First-principles data

formula & symmetry & system & theory & remark & minimum vanadium–nitrogen separation r$_{min}$ [angstrom] & bond-stretching force constant k between V and its nearest N neighbor [eV/Å²] & vanadium–nitrogen separation for the 2nd to 3rd closest neighbouring nitrogen atoms [angstrom] & radial force constant k$_{r}$ between V and each of the 2nd to 3rd closest neighbouring N atoms [eV/Å²] & d(V–N) for the 4th nearest N atom [angstrom] & V–N stretching force constant for the 4th nearest N atom [eV/Å²] \\
\hline
β-Si$_{3}$N$_{4}$ & P6$_{3}$/m & Si-site vanadium, charge -1, 2 unpaired electrons & HSE06 hybrid DFT & its small supercell probably lowers the symmetry & 1.88 & 15.9 & 1.92 & 13.3 & 1.94 & 12.0 \\